Calculated properties

Calculations on LaCu4Ge2 (space group Cmmm, orthorhombic) with r2SCAN yield an E_f of -0.4 eV atom⁻¹.
Calculations on Li2FeRh3O8 (space group R-3m, rhombohedral) with r2SCAN+U yield an interband contribution to ε2 at 3 eV of 2.5 and an interband contribution to ε2 at 5 eV of 4.3.
Calculations on BaIr2Al9 (space group P6/mmm, hexagonal) with r2SCAN yield an absorptive part ε2 of the interband dielectric function averaged from 800 to 2500 nm of 11.
Calculations on Ba5Au2O2 (space group C2/m, monoclinic) with r2SCAN+rVV10 yield a reflection dip wavelength λ_dip of 450 nm and a dip reflectance of 7 %.